crystal & space group & case & theory & E_surf [J/m2] \\
\hline
TcMoCsO7(100) surface & Pnnm & - & r2SCAN+U+rVV10 & 0.22 \\
La5Al3Ti3O18 & P-1 & (110) surface & r2SCAN & 1.35 \\